| Formula | Symmetry | Method | Result |
|---|---|---|---|
| Zn₂PN₃(100) on CdCN₂(011̄2) | - | r2SCAN+rVV10 with HSE06 band edges | VBO (Zn₂PN₃ − CdCN₂) 0.545 eV; CBO (Zn₂PN₃ − CdCN₂) 1.16 eV |
| Y2Ni3Si5 | Ibam | r2SCAN | G 84 GPa; E 211 GPa |
| LiZnN(110) on BAs(110) | - | r2SCAN+rVV10 with HSE06 band edges | VBO (LiZnN − BAs) -1.92 eV; CBO (LiZnN − BAs) -1.77 eV |
| Sb₂Te₃(0001) with a Ta₂Si(112) overlayer | - | r2SCAN+rVV10 | shortest interatomic distance across the interface 2.72 Å; interface dipole barrier -0.952 eV |
| cubic CdS(110) with a PtAs₂(110) overlayer, lattice match 2 | - | r2SCAN+rVV10 | work of separation W_sep 1.16 J m-2; shortest interatomic distance across the interface 2.46 Å; interface dipole barrier 0.130 eV |
| HoNiSb(110) with a Mo₂N(101) overlayer | - | r2SCAN+rVV10 | shortest interatomic distance across the interface 2.33 Å; interface dipole barrier 0.0612 eV |
| Ba₂ZnO₃(001) on Rb₂HgO₂(001) | - | r2SCAN+rVV10 with HSE06 band edges | VBO (Ba₂ZnO₃ − Rb₂HgO₂) 0.662 eV; CBO (Ba₂ZnO₃ − Rb₂HgO₂) 1.74 eV |
| InN(101̄0) on PdS₂(001), lattice match 2 | - | r2SCAN+rVV10 with HSE06 band edges | VBO (InN − PdS₂) -0.912 eV; CBO (InN − PdS₂) -1.13 eV |